Calculated properties

formula	space group	case	theory	median free path (heat carriers) [nm]	median speed (heat carriers) [km/s]	median lifetime (heat carriers) [ps]
Sr2MnSi2O7	P-42_1m, no. 113	at 300 K	r2SCAN+U	15	2.9	5.1
BaGeS2	P2_1/c, no. 14	at 300 K	r2SCAN+rVV10	5.6	1.5	3.8
stillwellite-type PrGeBO5	P3_1, no. 144	at 600 K	DFT (r2SCAN)	12	3.2	3.9
AgGaSeS	Cc	at 300 K	DFT (r2SCAN)	6.3	1.5	4.7
Cr3B7O13Cl	F-43c, no. 219	at 300 K	r2SCAN+U	2.9	2.9	0.93
Er(SeO3)Cl	Pnma	at 300 K	DFT (r2SCAN)	22	2.2	6.9
Ag2CuMnO4	P2/m, no. 10	at 600 K	r2SCAN+U	7.0	2.9	2.6
defect chalcopyrite CdAl2S4	I-4	at 300 K	DFT (r2SCAN)	140	2.7	53
Na2AuSb	Cmcm	at 300 K	r2SCAN+rVV10	15	1.4	11
Ga3AsSe3	Cm, no. 8	at 300 K	r2SCAN+rVV10	52	1.9	29
1T-HfS2	P-3m1	at 300 K	r2SCAN+rVV10	90	3.1	27
manganese orthogermanate	Pnma, no. 62	at 300 K	r2SCAN+U	26	3.0	7.3
BaS3	P21212	at 300 K	r2SCAN+rVV10	14	2.1	5.8
aluminum oxyfluoride	Pnma, no. 62	at 300 K	DFT (r2SCAN)	20	4.0	4.9
RbInS2	I4/mcm, no. 140	at 300 K	r2SCAN+rVV10	23	2.1	12
SrLaCrO4	I4mm, no. 107	at 600 K	r2SCAN+U	13	3.5	3.3
ordered Rb0.5K0.5TlO	Cm, no. 8	at 300 K	DFT (r2SCAN)	18	1.4	12
ordered W0.25Mo0.75Se0.5S1.5	P-6m2, no. 187	at 300 K	r2SCAN+rVV10	210	3.2	46
Bi6TeO12	R-3	at 600 K	r2SCAN+rVV10	9.4	2.0	4.4
Zn2AlCr3Se8	R-3m	at 600 K	DFT (r2SCAN)	52	2.6	16
L10 iron platinum	-	at 300 K	DFT (r2SCAN)	16	2.3	6.2
potassium arsenite	Pbcm, no. 57	at 300 K	DFT (r2SCAN)	9.2	2.3	4.1
Zr5Te4	I4/m	at 600 K	DFT (r2SCAN)	20	2.1	9.5
Cs3InS3	C2/m, no. 12	at 300 K	r2SCAN+rVV10	14	1.5	7.7